Simulation summary

Q: What does PBEsol+U give for Sc2V3O8 (space group P-1)?
A: The wavenumber ν̃ of the most intense IR line is 458 1/cm, the intensity of the strongest IR band is 3914 km/mol, the total IR intensity is 14733 km/mol and the highest longitudinal-optic (LO) polar mode frequency is 770 1/cm.

Q: What does r2SCAN meta-GGA give for BPSe4 (space group I-4, #82)?
A: The wavenumber ν̃ of the most intense IR line is 399 1/cm, the intensity of the strongest IR band is 695 km/mol, the total IR intensity is 1787 km/mol and the highest longitudinal-optic (LO) polar mode frequency is 609 1/cm.